Computed values

Task: estimate the PBEsol on HSE06 geometries result for Ni in an interstitial position paired with In on a lattice site in diamond cubic silicon in #227 (charge 0, spin 1/2, about Cs symmetry, nucleus: Si with 4 Si at 2.33 to 2.36 Å, 4.47 Å from the atom with the most spin, mean of 2 alike) (remark: the isotropic part lacks core polarization).
Answer: ²⁹Si isotropic hf coupling (Axx + Ayy + Azz)/3 -13.7 MHz and axial spin-dipolar term b of the ²⁹Si A-tensor (A∥ = a_iso + 2b) -2.99 MHz

Q: What does r2SCAN on HSE06 geometries give for a Sc-for-Si substitution paired with a Be-for-Si substitution in 4H-silicon carbide (4H polytype, charge 0, spin 1/2, on the quasi-cubic site of Si and the quasi-cubic site of Si, about C1 symmetry, nucleus: Si with 4 C at 1.85 to 1.90 Å, 4.01 Å from the atom with the most spin, mean of 2 alike) (remark: the isotropic part lacks core polarization)?
A: The ²⁹Si isotropic hf coupling (Axx + Ayy + Azz)/3 is -14.0 MHz and the axial spin-dipolar term b of the ²⁹Si A-tensor (A∥ = a_iso + 2b) is -1.54 MHz.

Task: estimate the PBEsol on HSE06 geometries result for Pd on Si's site in β-Si3N4 in P63/m (charge -2, spin 1, about Cs symmetry, nucleus: Si with 4 N at 1.64 to 1.77 Å, 2.95 Å from the atom with the most spin, mean of 2 alike) (remark: the isotropic part lacks core polarization).
Answer: ²⁹Si isotropic hf coupling (Axx + Ayy + Azz)/3 -3.24 MHz and axial spin-dipolar term b of the ²⁹Si A-tensor (A∥ = a_iso + 2b) -0.59 MHz

Task: estimate the PBEsol on HSE06 geometries result for Sn on Ge's site next to a vacancy of Si in zinc-blende SiGe in F-43m (an ordered alloy, charge -1, spin 1/2, about Cs symmetry, nucleus: Si with 4 Ge at 2.39 to 2.41 Å, 2.41 Å from the atom with the most spin, mean of 2 alike) (remark: sensitive to the k-mesh; the isotropic part lacks core polarization).
Answer: ²⁹Si isotropic hf coupling (Axx + Ayy + Azz)/3 -7.34 MHz and axial spin-dipolar term b of the ²⁹Si A-tensor (A∥ = a_iso + 2b) -3.83 MHz

Q: What does HSE06 give for a Si-for-B substitution paired with an Al-for-B substitution in h-boron nitride (at the measured lattice, charge 0, spin 1/2, about C1 symmetry, nucleus: Si with 3 N at 1.68 to 1.71 Å, part of the defect and with the most spin) (remark: the isotropic part lacks core polarization)?
A: The ²⁹Si isotropic hf coupling (Axx + Ayy + Azz)/3 is -769 MHz and the axial spin-dipolar term b of the ²⁹Si A-tensor (A∥ = a_iso + 2b) is -59.7 MHz.

Q: What does PBEsol on HSE06 geometries give for a Sn-for-Hf substitution in hafnon (hafnium orthosilicate) (charge +1, spin 1/2, about C1 symmetry, nucleus: Si with 4 O at 1.61 to 1.66 Å, 2.94 Å from the atom with the most spin) (remark: the isotropic part lacks core polarization)?
A: The ²⁹Si isotropic hf coupling (Axx + Ayy + Azz)/3 is 10.6 MHz and the axial spin-dipolar term b of the ²⁹Si A-tensor (A∥ = a_iso + 2b) is -0.44 MHz.

Q: What does HSE06 give for C on N's site next to C on N's site in Si2N2O in Cmc21 (charge -1, spin 1/2, about C1 symmetry, nucleus: Si with 1 O at 1.64 Å, 2 N at 1.72 to 1.73 Å and 1 C at 1.79 Å, 1.79 Å from the atom with the most spin) (remark: the isotropic part lacks core polarization)?
A: The ²⁹Si isotropic hf coupling (Axx + Ayy + Azz)/3 is 32.3 MHz and the axial spin-dipolar term b of the ²⁹Si A-tensor (A∥ = a_iso + 2b) is -1.46 MHz.

Q: What does HSE06 give for H in an interstitial position paired with a Si-for-Hf substitution in orthorhombic hafnia in #29 (charge 0, spin 1/2, about C1 symmetry, nucleus: Si with 3 O at 1.64 to 1.66 Å and 1 H at 1.88 Å, part of the defect and with the most spin) (remark: this charge is never the stable one; the electron may be partly the host's own; the isotropic part lacks core polarization)?
A: The ²⁹Si isotropic hf coupling (Axx + Ayy + Azz)/3 is -1119 MHz and the axial spin-dipolar term b of the ²⁹Si A-tensor (A∥ = a_iso + 2b) is -56.7 MHz.

Q: What does HSE06 give for a Si-for-Ga substitution paired with an O-for-As substitution in zinc blende gallium(III) arsenide (charge +1, spin 1/2, about C1 symmetry, nucleus: Si with 1 O at 1.62 Å and 3 As at 2.38 to 2.48 Å, part of the defect, 3.96 Å from the atom with the most spin) (remark: this charge is never the stable one; rough, as it's sensitive to the k-mesh; the isotropic part lacks core polarization)?
A: The ²⁹Si isotropic hf coupling (Axx + Ayy + Azz)/3 is -0.05 MHz and the axial spin-dipolar term b of the ²⁹Si A-tensor (A∥ = a_iso + 2b) is -1.64 MHz.

Task: estimate the r2SCAN on HSE06 geometries result for a Mg-for-Si substitution paired with a Ge-for-Si substitution in alpha-quartz silicon dioxide in #154 (charge -1, spin 1/2, about C1 symmetry, nucleus: Si with 4 O at 1.61 to 1.62 Å, 5.78 Å from the atom with the most spin) (remark: HSE06, which gave the structure, may spread the hole too far; the isotropic part lacks core polarization).
Answer: ²⁹Si isotropic hf coupling (Axx + Ayy + Azz)/3 1.47 MHz and axial spin-dipolar term b of the ²⁹Si A-tensor (A∥ = a_iso + 2b) -0.24 MHz

Task: estimate the HSE06 result for a vacant Al site paired with a Si-for-Al substitution in alpha-aluminum oxide (charge -1, spin 1/2, about C1 symmetry, nucleus: Si with 6 O at 1.75 to 1.88 Å, part of the defect, 7.92 Å from the atom with the most spin) (remark: the isotropic part lacks core polarization).
Answer: ²⁹Si isotropic hf coupling (Axx + Ayy + Azz)/3 0.20 MHz and axial spin-dipolar term b of the ²⁹Si A-tensor (A∥ = a_iso + 2b) -0.10 MHz

Task: estimate the HSE06 result for a Si-for-Zr substitution paired with a C-for-O substitution in monoclinic zirconium dioxide in #14 (charge +1, spin 1/2, on the O site with 4 Zr at a mean 2.21 Å, about C1 symmetry, nucleus: Si with 3 O at 1.64 to 1.67 Å and 1 C at 1.86 Å, part of the defect, 1.86 Å from the atom with the most spin) (remark: this charge is never the stable one; the isotropic part lacks core polarization).
Answer: ²⁹Si isotropic hf coupling (Axx + Ayy + Azz)/3 39.4 MHz and axial spin-dipolar term b of the ²⁹Si A-tensor (A∥ = a_iso + 2b) -3.39 MHz

Q: What does DD-PBE0 on HSE06 geometries give for a P-for-Si substitution in tetragonal zirconium orthosilicate in #141 (charge 0, spin 1/2, about Cs symmetry, nucleus: Si with 4 O at 1.61 to 1.63 Å, 3.67 Å from the atom with the most spin, mean of 2 alike) (remark: this charge is never the stable one; the isotropic part lacks core polarization)?
A: The ²⁹Si isotropic hf coupling (Axx + Ayy + Azz)/3 is -0.04 MHz and the axial spin-dipolar term b of the ²⁹Si A-tensor (A∥ = a_iso + 2b) is -0.56 MHz.